r2SCAN+rVV10 predicts that orthorhombic SrRhBi2 (space group Immm) has a λ at the reflectance dip of 410 nm and a reflectivity at the dip wavelength of 37 %.
r2SCAN+rVV10 predicts that monoclinic C3H6BiI2NS2 (space group C2/c) has an effective hole mass along a direction tilted 7° from the c axis of 3.1 m_0, a hole effective mass at 7° from the normal to the bc plane of 4.3 m_0 and a hole effective mass along [010] of 12 m_0.
r²SCAN gives tetragonal YCo4Si2 (space group P4_2/mnm) a V/N of 13.3 Å^3/atom.
HSE06 gives triclinic CrSn2O5 (space group P-1) a calculated band gap of 0.13 eV.
r²SCAN gives tetragonal CoPt4Cu (space group P4/mmm) a net spin moment of 0.00 μB/atom.
r²SCAN predicts that rhombohedral Y2MnRu3 (space group R-3m) has an average QTAIM atomic volume of Y of 14.8 Å^3, an average QTAIM atomic volume of Mn of 14.4 Å^3 and an average QTAIM atomic volume of Ru of 21.0 Å^3.
r²SCAN gives rhombohedral Ta3V3Rh2 (space group R32) a N(EF) of 0.47 per eV per atom.
r2SCAN shifted to the HSE06 gap predicts that rhombohedral Na4Pm3SmS8 (space group R-3m) has a long-wavelength index of refraction of 2.24, a high-frequency dielectric constant of 5.02, a n at 589 nm of 2.36, a long-wavelength birefringence of 0.123, a birefringence at 589 nm of 0.153 and an Abbe number (νd) of 14.
r²SCAN gives monoclinic Na3NbF7 (space group Cm) a Nb local moment of 0.51 μ_B.
r2SCAN+U+rVV10 shifted to the HSE06 gap gives triclinic KLi2TiCl6 (space group P-1) a n(589 nm) at 33° from c of 1.70, a refractive index at 589 nm for light polarized at 61° to b of 1.72 and a principal refractive index at 589 nm (29° from a) of 1.73.
r2SCAN+rVV10 gives orthorhombic Ba5P2OS (space group Cmc2_1) an energy offset between the first and second valence bands of 0.16 eV.
r²SCAN gives orthorhombic Zr2NiSi3 (space group Fmmm) an abs. cross section per particle volume (small sphere in water, 400–700 nm) of 11 μm²/μm³ and an abs. cross section per particle volume (small sphere in water, 700–1350 nm) of 5.0 μm²/μm³.